Computed values

According to PET-OMat-S (machine-learned potential), HfTa2CrC3 [R3m, #160] has a lowest optical phonon frequency at Γ (imaginary shown as negative) of 90.65 cm⁻¹. According to SCAN+rVV10, NTe [Cmcm, #63] (started as P21/c) has an enthalpy of formation of 0.8 eV per atom. According to vdW-DF-cx, PdNb2Se6 [C2/m, #12] (+1.5% biaxial strain in the (100) plane, other dimensions held) has a density of states within about 0.2 eV of the Fermi energy of 0.574 states/eV per atom. At the vdW-DF-cx level, HgZn2SeTe2 [P3m1, #156] shows a calculated band gap of 0.0 eV. According to DFT-PBEsol, Rh3Pt4 [Immm] (at 4 GPa) has a V/N of 14 Å^3/atom. According to DFT-HSE06, CdHg3Zn3Te7 [R3m, #160] (+2.4% biaxial strain in the (0001) plane) has a calculated minimum vertical band gap of 0.726 eV. According to r2SCAN+D3(BJ), C3H6N10Te3 [P1, #1] (at 2 GPa) has a cell parameter a of 3.884 Å, a b of 7.869 Å, a lattice constant c of 8.754 Å, a D_calc of 3.604 g/cm³ and a mean nearest-neighbor separation of 1.354 Å. At the DFT-r2SCAN level, TaRh [Pmma] shows a V/N of 16 Å^3/atom.